Calculated properties

1. C2F4 adsorbed on α-cristobalite SiO2(101) with 4.9 single silanols per nm², coverage 0.61 per nm², intact: r2SCAN+rVV10 (remark: at best metastable, as a reacted form is lower in r2SCAN+rVV10) energy cost of deforming the surface to its adsorbed geometry 0.02 eV, E_def(adsorbate) 0.00 eV, interaction term of the adsorption energy, with adsorbate and surface in their deformed geometries -0.37 eV, E_ads,nl (nonlocal dispersion part of the adsorption energy) -0.20 eV, ZPE change on adsorption 0.02 eV, ω_max of the adsorbate (harmonic) 1902 1/cm
2. 1,2,4-triazole adsorbed on Si(100)-(2×1), with one Cl on each dimer atom, coverage 0.85 per nm², intact: r2SCAN+rVV10 energy cost of deforming the surface to its adsorbed geometry 0.00 eV, E_def(adsorbate) 0.00 eV, interaction term of the adsorption energy, with adsorbate and surface in their deformed geometries -0.28 eV, E_ads,nl (nonlocal dispersion part of the adsorption energy) -0.17 eV
3. SF₆ on monoclinic HfO₂(001) after fluorination to 7.6 bridging F per square nanometre, coverage 0.95 per nm², intact: r2SCAN+rVV10 (remark: one of several forms of this termination; the surface is metastable, as it has a lower form) energy cost of deforming the surface to its adsorbed geometry 0.03 eV, E_def(adsorbate) 0.03 eV, interaction term of the adsorption energy, with adsorbate and surface in their deformed geometries -0.49 eV, E_ads,nl (nonlocal dispersion part of the adsorption energy) -0.28 eV